{"formula": "ordered Hf0.75Zr0.25O2", "sg": "P-4m2, no. 115", "case": "-3% biaxial strain in the (001) plane, other dimensions held", "xc": "HSE06@PBE", "calculated min. direct gap [eV]": 6.495}
{"formula": "ordered CBr0.5I0.5", "sg": "C2/c, no. 15", "xc": "rev-vdW-DF2", "calculated min. direct gap [eV]": 1.125}
{"formula": "Pt3Ni3Cd2", "sg": "Pmmm", "xc": "PBEsol+DMFT", "calculated electronic band gap [eV]": 0.00}
{"formula": "Al3NiCoPdHf3", "sg": "P-6, no. 174", "xc": "PET-OMat-S (machine-learned potential)", "bulk modulus B [GPa]": 137}
{"formula": "ordered MnSe0.5Te0.5", "sg": "Cm, no. 8", "xc": "r²SCAN", "me* [m_0]": 0.78}
{"formula": "CoTiGe", "sg": "P-62m, no. 189", "case": "-0.8% uniaxial strain along [0001]", "xc": "PBEsol", "a [Å]": 6.106, "c-axis length [Å]": 3.690, "crystallographic density Dx [g/cc]": 7.501, "mean distance to the closest neighbouring atom [Å]": 2.438, "smallest first-neighbour distance of cobalt [Å]": 2.364, "maximum first-shell bond length around cobalt [Å]": 2.934, "measured": "unstrained CoTiGe (Fe2P type, P-62m): a = 6.222, c = 3.728 Å"}
{"formula": "MoGe3S4Se4", "sg": "P3m1, no. 156", "xc": "rev-vdW-DF2", "density of states N(E) averaged over approximately EF ± 0.4 eV [states/eV per atom]": 0.378}
{"formula": "Al3NiCuIrSc3", "sg": "P-62m, no. 189", "xc": "PET-OMat-S (machine-learned potential)", "elastic stiffness constant C44 [GPa]": 45.00, "Hill-averaged Poisson ratio": 0.393, "isotropic aggregate VP [km/s]": 4.871, "polycrystalline transverse sound velocity [km/s]": 2.044, "Debye temperature from elastic wave velocities [K]": 267.9}
{"formula": "NbCa3N3", "sg": "Cmcm, no. 63", "xc": "PET-OMat-S (machine-learned potential)", "bulk modulus B [GPa]": 78}
{"formula": "Rb2PdNiH6", "sg": "P-3m1", "case": "on the lattice of K2PdNiH6", "xc": "PBEsol", "elastic stiffness constant C44 [GPa]": 7.94, "Hill-averaged Poisson ratio": 0.316, "isotropic aggregate VP [km/s]": 3.817, "polycrystalline transverse sound velocity [km/s]": 1.981, "Debye temperature from elastic wave velocities [K]": 277.6}
{"formula": "Co2Fe2Ni3", "sg": "Cm", "xc": "HISS", "density of states N(E) averaged over approximately EF ± 0.2 eV [states/eV per atom]": 0.189, "spin polarisation in the vicinity of the Fermi level [%]": -0.64, "maximum site-projected spin moment [μ_B]": 3.271}
{"formula": "AlB5N6", "sg": "P3m1, no. 156", "case": "-3.6% biaxial strain in the (10-10) plane, other dimensions held", "xc": "r²SCAN", "energy difference ΔE with respect to the unstrained lattice [meV per atom]": 55.51, "mean biaxial stress (tension positive) [GPa]": -39.58}
{"formula": "PdPt5Mo4", "sg": "P4/mmm, no. 123", "xc": "r²SCAN", "ΔHf [eV per atom]": -0.28}
{"formula": "chalcopyrite InLiSe2", "sg": "I-42d, no. 122", "xc": "HSE06", "remark": "doubtful: it includes the strain energy of another functional's geometry", "ΔHf [eV per atom]": -1.02}
{"formula": "Sn3AgAu3", "sg": "Cm, no. 8", "case": "+1% biaxial strain in the (100) plane", "xc": "LAK", "density of states N(E) averaged over approximately EF ± 0.2 eV [states/eV per atom]": 0.338}
{"formula": "FeCo3Sc2", "sg": "P63/mmc, no. 194", "xc": "PBEsol", "elastic stiffness constant C33 [GPa]": 250.9, "elastic stiffness constant C44 [GPa]": 48.91, "maximum site-projected spin moment [μ_B]": 1.985, "Hill-averaged Poisson ratio": 0.328, "isotropic aggregate VP [km/s]": 5.703, "polycrystalline transverse sound velocity [km/s]": 2.883}
{"formula": "Au4MnTe4", "sg": "I-42m", "xc": "SevenNet-0 (machine-learned potential)", "remark": "doubtful: it relaxed to a cell whose proportions differ from the given one's by over 8%", "cell volume per atom [Å3/atom]": 27.8}
{"formula": "ordered La2Rh2In0.5Ga0.5", "sg": "C2/m, no. 12", "xc": "SevenNet-l3i5 (machine-learned potential)", "ΔHf [eV per atom]": -0.80}
{"formula": "PdPtZr2", "sg": "P21/m, no. 11", "xc": "MACE-MPA-0 (machine-learned potential)", "remark": "without LO-TO splitting", "highest optical phonon frequency at Γ [cm⁻¹]": 175}
{"formula": "ScAu4Sn", "sg": "F-43m", "xc": "HSE06", "calculated electronic band gap [eV]": 0.00}
{"formula": "C4Br4S3", "sg": "P-1, no. 2", "xc": "PET-MAD-S 1.6+D3(BJ) (machine-learned potential)", "cell volume per atom [Å3/atom]": 22.8}
{"formula": "Na3CrBr6", "sg": "P-31c", "xc": "r²SCAN", "me* [m_0]": 4.97}
{"formula": "Pt2Sn2TiSe10", "sg": "P3m1, no. 156", "case": "+2.4% uniaxial strain along [1-100]", "xc": "r2SCAN0", "remark": "doubtful", "calculated min. direct gap [eV]": 0.854}
{"formula": "ScGe3O6H3", "sg": "R3m, no. 160", "xc": "PBEsol", "cell volume per atom [Å3/atom]": 13.4}